First-principles data

Task: estimate the optB88-vdW result for the (110) surface of Co3Pt4Cu (P4/mmm) (9.5 Å film).
Answer: magnetic moment per atom 0.9 Bohr magnetons per atom

Q: What does LDA give for a Mg6In2N(111) slab (#225) (5.1 Å thick)?
A: The workfunction is 4.2 eV.